With SevenNet-l3i5 (machine-learned potential), we obtain for CrBrI2 [Amm2, #38] (remark: not the ground state; doubtful: it includes the strain energy of another functional's geometry) an energy difference ΔE with respect to the Ama2 phase of -3.37 meV per atom.